Computed values

r2SCAN meta-GGA predicts that Hg2CdI6 [I-42m] has a cell volume per atom of 56.6 Å³ per atom.
LDA against the same mixture predicts that CrO2F2 [Fdd2] (compare: mixture) has a formation energy with respect to competing phases (LDA) of -67 meV per atom.
r2SCAN meta-GGA gives Au2MnGa [I4/mmm] a theoretical energy band gap of 0.00 eV.
r²SCAN+U gives NiVCl6 [R-3] a maximum local moment m_max of 1.66 μ_B, a μ0M of 0.00 T and an E(lowest non-FM order) − E(FM) of -15 meV per magnetic atom.